tetragonal Hf₂Pd₂InBi (I4̄2d), conduction electrons by HSE06 + SOC => Seebeck coefficient at 900 K and a carrier concentration of 1e+18 cm⁻³ -76 μV/K, Seebeck coefficient at 900 K and a carrier concentration of 1e+19 cm⁻³ -201 μV/K, Seebeck coefficient at 900 K and a carrier concentration of 1e+20 cm⁻³ -264 μV/K, Seebeck coefficient at 900 K and a carrier concentration of 1e+21 cm⁻³ -108 μV/K
WO(P2O7) (Pnma), electrons by r2SCAN + SOC => Seebeck coefficient at 900 K and a carrier concentration of 1e+18 cm⁻³ -777 μV/K, Seebeck coefficient at 900 K and a carrier concentration of 1e+19 cm⁻³ -578 μV/K, Seebeck coefficient at 900 K and a carrier concentration of 1e+20 cm⁻³ -379 μV/K, Seebeck coefficient at 900 K and a carrier concentration of 1e+21 cm⁻³ -175 μV/K
antifluorite rubidium sulphide (Fm3̄m), holes by HSE06 + SOC => Seebeck coefficient at 900 K and a carrier concentration of 1e+18 cm⁻³ 892 μV/K, Seebeck coefficient at 900 K and a carrier concentration of 1e+19 cm⁻³ 694 μV/K, Seebeck coefficient at 900 K and a carrier concentration of 1e+20 cm⁻³ 496 μV/K, Seebeck coefficient at 900 K and a carrier concentration of 1e+21 cm⁻³ 297 μV/K
hexagonal Sr₇H₁₂Cl₂ (P6̄), conduction electrons by HSE06 + SOC => Seebeck coefficient at 900 K and a carrier concentration of 1e+18 cm⁻³ -804 μV/K, Seebeck coefficient at 900 K and a carrier concentration of 1e+19 cm⁻³ -605 μV/K, Seebeck coefficient at 900 K and a carrier concentration of 1e+20 cm⁻³ -407 μV/K, Seebeck coefficient at 900 K and a carrier concentration of 1e+21 cm⁻³ -210 μV/K
cubic Tl₃VS₄ (thallium vanadium sulfide) (I4̄3m), conduction electrons by r2SCAN + SOC => Seebeck coefficient at 900 K and a carrier concentration of 1e+18 cm⁻³ -823 μV/K, Seebeck coefficient at 900 K and a carrier concentration of 1e+19 cm⁻³ -624 μV/K, Seebeck coefficient at 900 K and a carrier concentration of 1e+20 cm⁻³ -426 μV/K, Seebeck coefficient at 900 K and a carrier concentration of 1e+21 cm⁻³ -228 μV/K
triclinic C₆H₆KNaO₇ (P1̄), holes by HSE06 + SOC => Seebeck coefficient at 900 K and a carrier concentration of 1e+18 cm⁻³ 786 μV/K, Seebeck coefficient at 900 K and a carrier concentration of 1e+19 cm⁻³ 588 μV/K, Seebeck coefficient at 900 K and a carrier concentration of 1e+20 cm⁻³ 389 μV/K, Seebeck coefficient at 900 K and a carrier concentration of 1e+21 cm⁻³ 187 μV/K
BPSe4 (I-4), holes by r2SCAN + SOC => Seebeck coefficient at 900 K and a carrier concentration of 1e+18 cm⁻³ 640 μV/K, Seebeck coefficient at 900 K and a carrier concentration of 1e+19 cm⁻³ 444 μV/K, Seebeck coefficient at 900 K and a carrier concentration of 1e+20 cm⁻³ 267 μV/K, Seebeck coefficient at 900 K and a carrier concentration of 1e+21 cm⁻³ 148 μV/K
orthorhombic Cu₂SiSe₂S (Cmc2₁), conduction electrons by HSE06 + SOC => Seebeck coefficient at 900 K and a carrier concentration of 1e+18 cm⁻³ -689 μV/K, Seebeck coefficient at 900 K and a carrier concentration of 1e+19 cm⁻³ -491 μV/K, Seebeck coefficient at 900 K and a carrier concentration of 1e+20 cm⁻³ -296 μV/K, Seebeck coefficient at 900 K and a carrier concentration of 1e+21 cm⁻³ -120 μV/K
BaSrTi2O6 (P4/mmm), electrons by HSE06 + SOC => Seebeck coefficient at 900 K and a carrier concentration of 1e+18 cm⁻³ -750 μV/K, Seebeck coefficient at 900 K and a carrier concentration of 1e+19 cm⁻³ -552 μV/K, Seebeck coefficient at 900 K and a carrier concentration of 1e+20 cm⁻³ -355 μV/K, Seebeck coefficient at 900 K and a carrier concentration of 1e+21 cm⁻³ -168 μV/K
monoclinic C₁₂H₁₈BaN₈O₁₀ (C2), holes by HSE06 + SOC => Seebeck coefficient at 900 K and a carrier concentration of 1e+18 cm⁻³ 757 μV/K, Seebeck coefficient at 900 K and a carrier concentration of 1e+19 cm⁻³ 559 μV/K, Seebeck coefficient at 900 K and a carrier concentration of 1e+20 cm⁻³ 359 μV/K, Seebeck coefficient at 900 K and a carrier concentration of 1e+21 cm⁻³ 151 μV/K
monoclinic NbAs₂ (niobium diarsenide) (C2/m), conduction electrons by HSE06 + SOC => Seebeck coefficient at 900 K and a carrier concentration of 1e+18 cm⁻³ -27 μV/K, Seebeck coefficient at 900 K and a carrier concentration of 1e+19 cm⁻³ -31 μV/K, Seebeck coefficient at 900 K and a carrier concentration of 1e+20 cm⁻³ -63 μV/K, Seebeck coefficient at 900 K and a carrier concentration of 1e+21 cm⁻³ -68 μV/K
trigonal BiScTeO₆ (P3̄1c), holes by r2SCAN + SOC => Seebeck coefficient at 900 K and a carrier concentration of 1e+18 cm⁻³ 612 μV/K, Seebeck coefficient at 900 K and a carrier concentration of 1e+19 cm⁻³ 416 μV/K, Seebeck coefficient at 900 K and a carrier concentration of 1e+20 cm⁻³ 235 μV/K, Seebeck coefficient at 900 K and a carrier concentration of 1e+21 cm⁻³ 108 μV/K